Calculated properties

crystal, symmetry, system, theory, result
VPtGa, Cmcm, -, PBEsol, bulk elastic modulus 188 GPa
RuSn2, I4/mcm, -2.4% uniaxial strain along [100], LDA, electronic density of states near the Fermi level (within about 0.2 eV) 0.616 states/eV per atom
MoCu2B4, "Immm, no. 71", uniaxial strain ε = +0.75% along [010], r2SCAN, longest Cu bond length in the first coordination shell 2.325 Å; ⟨ε_⊥⟩ -0.198 %
ScAl6BP8, "P3m1, no. 156", -, r2SCAN, density 2.400 g/cm^3; mean nearest-neighbour distance 2.311 Å; length of lattice vector a 3.811 Å; c 25.61 Å; average distance from the P site to its first coordination shell 2.359 Å